First-principles data

Q: What does PBE give for frohbergite (FeTe2) (-2% [010] uniaxial strain)?
A: The lowest ω_opt(Γ) (< 0 if imaginary) is 111.7 cm^-1.

Q: What does GFN1-xTB (tight binding) give for zinc-blende GaP [F-43m] ((110) plane strained biaxially by -1%)?
A: The lowest ω_opt(Γ) (< 0 if imaginary) is 303.1 cm^-1.

Q: What does PET-MAD-S 1.6 (machine-learned potential) give for ZnReN2 [P63/mmc] (remark: doubtful: it relaxed to a cell whose proportions differ from the given one's by over 8%)?
A: The lowest ω_opt(Γ) (< 0 if imaginary) is 52.69 cm^-1.

Q: What does PBE give for In2O3 [Pbcn] ((100) plane strained biaxially by -1%)?
A: The maximum first-shell bond length around indium is 2.356 angstrom and the perpendicular strain ε⊥ along the (100) normal is 1.112 %.

Q: What does PET-OMat-S+D3(BJ) (machine-learned potential) give for beta-Sn3N4?
A: The atomic volume is 16.8 Å³/atom.

Task: estimate the PET-OMat-S (machine-learned potential) result for Ir3Ni2Si10 [I4/mmm].
Answer: atomic volume 14.7 Å³/atom

Q: What does PBEsol give for ordered Ga0.5Al0.5N [P3m1]?
A: The orientationally averaged effective hole mass (harmonic average) is 0.666 m_0.

Task: estimate the PBEsol result for In2GaNSb2 [P3m1].
Answer: calculated density 6.007 g/cm³, average nearest-neighbor distance 2.413 angstrom, lattice constant a 4.119 angstrom, unit-cell edge length c 10.48 angstrom and average N-site bond length (4 nearest neighbors) 2.352 angstrom

Task: estimate the SevenNet-l3i5+D3(BJ) (machine-learned potential) result for MgZnO2 [Cm].
Answer: E_form -2.08 eV per atom

Q: What does PET-OMAD-S+D3(BJ) (machine-learned potential) give for Ca3Zn6As3BiP2 [P31m] (-0.8% [11-20] uniaxial strain)?
A: The elastic strain energy is 0.419 meV atom⁻¹ and the tension-positive uniaxial stress is -0.850 GPa.

Q: What does PET-OMat-S (machine-learned potential) give for HfZr [R-3m]?
A: The lowest ω_opt(Γ) (< 0 if imaginary) is 62.23 cm^-1.

Task: estimate the PBE+U result for CsFeCrF6 [Imma].
Answer: largest single-site spin moment (m_max) 3.780 Bohr magnetons